We ran r2SCAN on NbTa3Li4O12 (R3) and found that its compliances at 0 K (S11 + S12) is 4.32 1/TPa, its compliances at 0 K (S13) is -1.23 1/TPa and its compliances at 0 K (S33) is 4.47 1/TPa. We ran r2SCAN on MgAg5SbO6 (P-31c) (at a temperature of 600 K) and found that its cubic forces at classical thermal displacements percent of harmonic is 27, its four phonon percent of heat carrying phonons scattering is 33 and its tunnelling percent of conductivity is 36. When perovskite rubidium calcium hydride is calculated with r2SCAN, the mean phonon frequency (Rb) is 66 cm-1, the mean phonon frequency (Ca) is 175 cm-1 and the mean phonon frequency (H) is 716 cm-1. When Ba3CoC3N3 (P63/m) is calculated with r2SCAN, the electron Frohlich coupling is 1.84, the electron polaron binding is 65 meV, the electron polaron mass is 1.4 m_e, the hole Frohlich coupling is 2.49, the hole polaron binding is 90 meV and the hole polaron mass is 3.2 m_e. We ran r2SCAN+rVV10 on GaMg2AgSe4 (I-42m) (at a temperature of 300 K) and found that its frequency below which heat is carried in 100 nm grains (50%) is 52 cm-1 and its frequency below which heat is carried in 100 nm grains (90%) is 110 cm-1. We ran r2SCAN on Ni2Zr4N (Fd-3m) and found that its rms displacement along one axis at 298 K (Zr) is 0.082 Å, its rms displacement along one axis at 298 K (Ni) is 0.122 Å and its rms displacement along one axis at 298 K (N) is 0.069 Å. We ran r2SCAN on half-Heusler CoNbGe and found that its vibrational free energy (50 K) is 41 meV/atom, its vibrational free energy (100 K) is 39 meV/atom, its vibrational free energy (200 K) is 27 meV/atom, its vibrational free energy (298 K) is 5 meV/atom, its vibrational free energy (600 K) is -105 meV/atom and its vibrational free energy (1000 K) is -309 meV/atom. We ran r2SCAN and PBEsol+U on VInSe3 (P21/m) and found that its highest polar longitudinal frequency is 300 cm-1. When conichalcite (calcium copper arsenate hydroxide) (at a temperature of 600 K) is calculated with r2SCAN, the frequency below which heat is carried in 100 nm grains (50%) is 64 cm-1 and the frequency below which heat is carried in 100 nm grains (90%) is 156 cm-1. We ran r2SCAN on NaNdS2 (R-3m) (at 600 K) and found that its cubic forces at classical thermal displacements percent of harmonic is 29, its four phonon percent of heat carrying phonons scattering is 18 and its tunnelling percent of conductivity is 9. We ran HSE06 on olivine-type magnesium thioaluminate and found that its electronic permittivity is 4.90, its refractive index is 2.21, its birefringence is 0.112, its reflectance below the gap is 0.143 and its electronic polarisability is 18.1 Å³ per formula unit. We ran r2SCAN on BaScS2F (P4/mmm) (at 600 K) and found that its frequency below which heat is carried (50%) is 132 cm-1 and its frequency below which heat is carried (90%) is 291 cm-1. We ran r2SCAN on PrKP4O12 (P21) and found that its elastic constant (C44) is 28.5 GPa, its elastic constant (C55) is 50.6 GPa, its elastic constant (C66) is 40.3 GPa, its elastic constant (C15) is -6.9 GPa, its elastic constant (C25) is -10.1 GPa and its elastic constant (C35) is -0.4 GPa. When n-type conduction in Ni3Zr3Sb4 (I-43d) is calculated with HSE06+SOC, the highest power factor over relaxation time (300 K) is 4.8 ×10¹⁰ W/(m K² s), the highest power factor over relaxation time (600 K) is 12 ×10¹⁰ W/(m K² s) and the highest power factor over relaxation time (900 K) is 19 ×10¹⁰ W/(m K² s). When MoTiAgO6 (P1) is calculated with r2SCAN and HSE06 (remark: signs depend on the cell's orientation), the piezoelectric stress coefficient (e31) is -0.21 C/m², the piezoelectric stress coefficient (e32) is 0.06 C/m², the piezoelectric stress coefficient (e33) is -0.40 C/m², the piezoelectric stress coefficient (e34) is -0.20 C/m², the piezoelectric stress coefficient (e35) is -0.29 C/m² and the piezoelectric stress coefficient (e36) is 0.45 C/m². We ran HSE06+SOC on OsNa2O4 (P-62m) (remark: The electrons are so heavy that they may hop rather than move in bands, which the calculation assumes) and found that its undoped carriers of each sign (900 K) is 2.4e+16 per cm³. We ran r2SCAN+SOC on Ag2InF5 (Cmcm) (remark: The undoped crystal's own electrons and holes change the coefficient by 10 μV/K or more up to 10¹⁸ per cm³ at 900 K, and the second set's often at heavier doping and lower temperature too. Those values hang on the gap, and on giving electrons and holes the same relaxation time. r2SCAN usually makes a gap too narrow. HSE06 gives these bands a gap of 2.94 eV; The holes are so heavy that they may hop rather than move in bands, which the calculation assumes) and found that its undoped Seebeck coefficient (900 K) is -786 μV/K. We ran r2SCAN+rVV10 on In2BaP2 (P63/mmc) and found that its mean phonon frequency (Ba) is 90 cm-1, its mean phonon frequency (In) is 113 cm-1 and its mean phonon frequency (P) is 249 cm-1. When MgPtAu2O4 (P2/m) is calculated with r2SCAN+SOC (remark: The undoped crystal's own electrons and holes change the coefficient by 10 μV/K or more up to 10¹⁹ per cm³ at 300 K, up to 10¹⁹ at 600 K and up to 10²⁰ at 900 K, and the second set's often at heavier doping and lower temperature too. Those values hang on the gap, and on giving electrons and holes the same relaxation time. r2SCAN usually makes a gap too narrow. HSE06 gives these bands a gap of 0.75 eV), the undoped conductivity over relaxation time (third, 300 K) is 0.10 ×10¹⁸ per Ω m s, the undoped conductivity over relaxation time (third, 600 K) is 0.75 ×10¹⁸ per Ω m s and the undoped conductivity over relaxation time (third, 900 K) is 1.9 ×10¹⁸ per Ω m s. When AgTaTeO6 (P-31c) (at 600 K) is calculated with r2SCAN, the lattice thermal conductivity within one 100 nm grain (a) is 1.5 W/(m K), the lattice thermal conductivity within one 100 nm grain (b) is 1.5 W/(m K) and the lattice thermal conductivity within one 100 nm grain (c) is 0.51 W/(m K). When SnFeBi2O6 (P21/c) (at a temperature of 300 K) is calculated with r2SCAN+U, the frequency below which heat is carried in 100 nm grains (50%) is 67 cm-1 and the frequency below which heat is carried in 100 nm grains (90%) is 286 cm-1. We ran r2SCAN on RhMnP (P-62m) and found that its nearest neighbours (Rh–P) is 2.34 Å and its nearest neighbours (Mn–P) is 2.54 Å. When RuSrTeO6 (P312) (at a temperature of 600 K) is calculated with r2SCAN, the frequency below which heat is carried in 100 nm grains (50%) is 72 cm-1 and the frequency below which heat is carried in 100 nm grains (90%) is 186 cm-1. We ran r2SCAN+U on trirutile Fe2LiF6 (P42nm) and found that its rms displacement along one axis at 0 K (Li) is 0.090 Å, its rms displacement along one axis at 0 K (Fe) is 0.042 Å and its rms displacement along one axis at 0 K (F) is 0.063 Å.